DFT results

compound & symmetry & case & method & result \\
\hline
In7GaP6Sb2 & Cm, #8 & Hg-for-In substitution (site 4 of 5), substituted fraction x = 1/14 & r2SCAN+D3(BJ) & substitution energy 1.42 eV \\
Al2TeSe4 & I4/m, #87 & - & GGA-PBEsol & static dielectric constant 16.9 \\